Computed values

Task: estimate the r2SCAN + spin-orbit coupling result for n-type carriers in Mg(BF4)F (space group C2/c).
Answer: S (300 K, doping 1e+18 cm⁻³) -430 μV/K, S (300 K, doping 1e+19 cm⁻³) -238 μV/K and S (300 K, doping 1e+20 cm⁻³) -82 μV/K